vdW-DF2 predicts that TiAl2 [I41/amd] has a density of states within about 0.4 eV of the Fermi level of 0.461 states/eV per atom.

PBEsol+SOC predicts that Y₂Co₆Al₃B [No. 187] has a density of states within about 0.4 eV of the Fermi level of 1.010 states/eV per atom, a largest spin moment on one atom of 0.263 μB and a largest orbital moment on one atom, in size of 0.022 μB.